Computed values

- aqueous cleavage of the B-N bond of B(OH)2-NHBH2 (a cluster model of boron nitride) by HF with H3O⁺, associative reaction path, 1 M etchant as a preformed complex, 3 added explicit waters: DLPNO-CCSD(T)/CBS//B3LYP-D4 plus ωB97M-V/SMD solvation (remark: this method missed its lab check; the change with temperature is unreliable) base-10 logarithm of the per-bond Eyring rate in s⁻¹ at 80 °C and a pre-associated etchant concentration of 1 mol L⁻¹ 1.7
- H2PO4⁻-induced splitting of TaO(OH)2-OTaO(OH)2 (Ta2O5 model cluster) at its Ta–O bond under aqueous conditions, explicit solvation by 3 further H2O, 1 mol dm⁻³ etchant, mechanism in which the metal first coordinates the new ligand: r2SCAN-D4/SMD//B3LYP-D4 (remark: this method missed its lab check; the change with temperature is unreliable; rough, as its top isn't a saddle; the metal has fewer neighbors than in many solids, so may react far more easily than its film; the metal may hold too few waters; ωB97M-V's barriers on metals are below measured ones; forms with a further bridge, which can be much lower, were left out) log10 of the per-bond transition state theory rate in s⁻¹ at 80 °C in 1 M etchant 5.3, log10 of the per-bond transition state theory rate in s⁻¹ at 160 °C in 1 M etchant 6.5
- the aqueous cleavage of the Si-Si bond of SiF-Si across the dimer of a nine-atom cage cut from Si(100) and capped with H (a cluster model of silicon) by HF, 3 further explicit waters, etchant at 1 mol/L, associative path: r2SCAN-D4/SMD//B3LYP-D4 (remark: this method missed its lab check; the change with temperature is unreliable) log10 of the per-bond transition state theory rate in s⁻¹ at 80 °C in 1 M etchant 1.1
- aqueous cleavage of the B-O bond of [B(OH)3-OSiH3]⁻ (a cluster model of borosilicate glass) by H3PO4, microsolvated by 3 additional H2O, c(etchant) = 1 mol/L, dissociative path: LC-ωPBE-D3(BJ)/SMD//B3LYP-D4 (remark: this method missed its lab check; the change with temperature is unreliable) log10 of the per-bond transition state theory rate in s⁻¹ at 80 °C in 1 M etchant 7.0, log10 of the per-bond transition state theory rate in s⁻¹ at 160 °C in 1 M etchant 8.0